* MgO (Fm-3m), vacancy of Mg, charge +2, spin 2, about D4h symmetry, nucleus: Mg with 6 O at 2.06 to 2.13 Å, 2.13 Å from the atom with the most spin, mean of 4 alike: HSE06 (remark: HSE06, which gave the structure, may spread the hole too far; the isotropic part lacks core polarization) A$_{iso}$(²⁵Mg) 0.95 MHz, dipolar hyperfine constant b(²⁵Mg) with A∥ = a + 2b 0.06 MHz
* beta-Si3N4 (P63/m), Mg on Si's site next to interstitial H, charge 0, spin 1/2, about Cs symmetry, nucleus: Mg with 4 N at 1.92 to 2.07 Å and 1 H at 2.12 Å, part of the defect, 1.94 Å from the atom with the most spin: r²SCAN on HSE06 geometries (remark: the isotropic part lacks core polarization) A$_{iso}$(²⁵Mg) 3.31 MHz, dipolar hyperfine constant b(²⁵Mg) with A∥ = a + 2b -0.12 MHz